Calculated properties

With r2SCAN+rVV10 shifted to the HSE06 gap, we obtain for Cl6 Fr2 Ga1 Na1 (Fm-3m) an onset of direct absorption at 10 per μm of 7.30 eV, a direct absorption at 589 nm of 0.00 per μm and an efficiency of an ideal solar cell 0.5 μm thick by direct absorption of 0.0 %.
Calculations on C4H10Bi (P2_1/c) with r2SCAN+rVV10 yield a bulk modulus of 10 GPa.
Calculations on Yb2SnGe2 (P4/mbm) with r2SCAN meta-GGA yield a states at the Fermi level per eV per atom of its element (Yb 5d) of 0.25, a states at the Fermi level per eV per atom of its element (Yb 4f) of 1.06, a states at the Fermi level per eV per atom of its element (Sn 5s) of 0.15, a states at the Fermi level per eV per atom of its element (Sn 5p) of 0.18, a states at the Fermi level per eV per atom of its element (Ge 4s) of 0.049 and a states at the Fermi level per eV per atom of its element (Ge 4p) of 0.29.
Calculations on Cr1 P2 (Cmc2_1) with HSE06 hybrid DFT yield a theoretical least direct gap of 0.41 eV, a theoretical band gap with spin-orbit coupling of 0.25 eV and a theoretical least direct gap with spin-orbit coupling of 0.39 eV.